DFT results

HISS run on V_O + H near the interface of a-HfO2 on a-SiO2, within non-crystalline HfO2, 2.0 Å from interface no. 1 (remark: one site in one model; shallow levels aren't counted; the passivant doesn't stay bonded at the defect; a nearby site is lower; a lower state of another sort isn't counted; includes a wider rearrangement of the stack) finished: stable charge state at the a-HfO2 VBM = 3 e, stable defect charge for the Fermi level at the bottom of the conduction band of amorphous HfO2 = -3 e